DFT results

cubic Tl3NbSe4 (I-43m) by r²SCAN+rVV10 => shortest Nb–Se bond length 2.41 Å, shortest Tl–Se bond length 3.21 Å
tetragonal ordered AlAs0.5P0.5 (P-4m2) by DFT (r2SCAN) => shortest Al–P bond length 2.39 Å, shortest Al–As bond length 2.44 Å